Ag in place of one Ti atom 5.1 Å below the Si/Ti-terminated TiSi(210) surface (axes b < c < a) was studied in rev-vdW-DF2, where its h_Ag above the clean-surface top atomic plane equals -5.14 Å, its displacement Δr of Ag from its nominal lattice site equals 0.10 Å, its nearest-neighbor Ag–Si distance equals 2.53 Å, its net charge on silver (Bader partitioning) equals -0.26 e and its maximum displacement of the host atoms equals 0.11 Å. Ag at one Ti site 4.2 Å deep in the TiN(100) slab was studied in rev-vdW-DF2, where its h_Ag above the clean-surface top atomic plane equals -4.18 Å, its displacement Δr of Ag from its nominal lattice site equals 0.07 Å, its nearest-neighbor Ag–N distance equals 2.23 Å, its nearest-neighbor Ag–Ti distance equals 2.95 Å, its net charge on silver (Bader partitioning) equals 0.49 e and its maximum displacement of the host atoms equals 0.26 Å.